Calculated properties

Within transition-state theory on r²SCAN+rVV10 (no better than guessing on published processes), the initial uptake of Mo(C6H6)2 after the inhibitor (dimethylamino)trimethylsilane (100 Pa; a layer with a one-molecule gap in each cell wherever it stays) on clean Mo(110) vs. amorphous SiO2 with 4.1 OH/nm² (precursor supplied at 10 Pa) (remark: this method missed its lab check on sticking probabilities; first steps on ideal surfaces, not a film's selectivity; one patch of a glass that a learned potential made; the slab has a lower form; this approach missed its lab check on selectivity; uptake on Mo(110) may be too high; uptake on SiO2 is rough) is found to have a log10 of the uptake rate on Mo(110) over that on SiO2 (150 °C) of 21.9 and a log10 of the uptake rate on Mo(110) over that on SiO2 (250 °C) of 19.3.